First-principles data

[PBEsol on r²SCAN geometries] β-Si3N4(0001) with 6.0 F per nm² and 6.0 NH per nm², recoil ejection of H from the surface, kick 50° from the outward normal at a random open azimuth to the H atom, which has 1 H-N bond to the surface and lies 0.45 Å below the highest atom, 1.50 nm² cell at 0 K (remark: not checked against measurements): unrelaxed removal energy of neutral H (all atoms fixed) = 5.14 eV
[PBEsol on r²SCAN geometries] initially bare Si(100), with buckled dimers (p(2×2)), then modified (added Br: 1.7 per nm²), recoil ejection of SiBr from the surface, kick along the outward normal to the group SiBr as a whole, which has 3 Si-Si bonds to the surface and whose Si lies 2.08 Å below the highest atom, 1.18 nm² cell at 0 K (remark: the same calculation in r2SCAN missed its lab check on differences between elements' cohesive energies): energy required to fully detach neutral SiBr without re-optimisation of either fragment = 5.86 eV
[PBEsol on r²SCAN geometries] fluorinated monoclinic HfO2(001), with 7.6 bridging F per nm², then modified (added HF: 0.9 per nm²), recoil ejection of H from the surface, PKA: H with 1 H–O bond to the surface, depth from topmost atom: 0.04 Å, direction: outward normal, cell: 1.06 nm², temperature: 0 K (remark: not checked against measurements): unrelaxed removal energy of neutral H (all atoms fixed) = 5.57 eV
[RPBE on r²SCAN geometries] initially clean TiN(100) in which N is replaced by 2 O, 8.4 per square nanometre, recoil ejection of Ti from the surface, outward normal impulse on the titanium atom, bound to the surface via 4 oxygen neighbors and recessed 0.61 Å from the highest atom, 0.71 nm² simulation cell at 0 K (remark: not checked against measurements; the free atom's calculated spin isn't the real one's): unrelaxed removal energy of neutral Ti (all atoms fixed) = 13.82 eV
[PBEsol on r²SCAN geometries] surface obtained by adding 9.1 N atoms per nm² to bare Cu(111), recoil ejection of N from the surface, 0.66 nm² slab at 0 K, outermost N launched along the outward normal, 3 bonds to substrate Cu (remark: the same calculation in r2SCAN missed its lab check on differences between elements' cohesive energies): unrelaxed removal energy of neutral N (all atoms fixed) = 6.24 eV
[r²SCAN+rVV10 on r²SCAN geometries] surface obtained by adding 2.5 N atoms per nm² to bare Mo(100), recoil ejection of N from the surface, 0.79 nm² slab at 0 K, outermost N launched along the outward normal, 5 bonds to substrate Mo (remark: the same calculation in r2SCAN missed its lab check on differences between elements' cohesive energies; r2SCAN probably overstates the slab's magnetism): unrelaxed removal energy of neutral N (all atoms fixed) = 7.79 eV
[RPBE on r²SCAN geometries] surface obtained by adding 1.1 O atoms per nm² to bare Al(110), recoil ejection of O from the surface, 0.90 nm² slab at 0 K, outermost O launched along the outward normal, 3 bonds to substrate Al (remark: the same calculation in r2SCAN missed its lab check on differences between elements' cohesive energies): unrelaxed removal energy of neutral O (all atoms fixed) = 6.57 eV
[DFT-r2SCAN] initially bare W(110), then modified (added H: 1.2 per nm²), recoil ejection of W from the surface, kick along the outward normal to the W atom, which has 10 W-W and 1 W-H bonds to the surface and lies 1.10 Å below the highest atom, 0.85 nm² cell at 0 K (remark: this method missed its lab check on differences between elements' cohesive energies; the free atom's calculated spin isn't the real one's): unrelaxed removal energy of neutral W (all atoms fixed) = 10.03 eV
[HSE06 on r²SCAN geometries] GaN(10-10), with one OH on each top Ga and one H on each top N, recoil ejection of OH from the surface, kick along the outward normal to the group OH as a whole, which has 1 O-Ga bond to the surface and whose O lies 0.48 Å below the highest atom, 0.99 nm² cell at 0 K (remark: not checked against measurements): energy required to fully detach neutral OH without re-optimisation of either fragment = 4.89 eV
[HSE06 on r²SCAN geometries] Si0.5Ge0.5(100)-(2×1):H surface with one H bonded to each dimer atom, recoil ejection of H from the surface, 1.22 nm² cell at 0 K, topmost H with 1 H-Ge bond to the surface, kick at 25° from the outward normal and a random open azimuth (remark: not checked against measurements): unrelaxed removal energy of neutral H (all atoms fixed) = 3.15 eV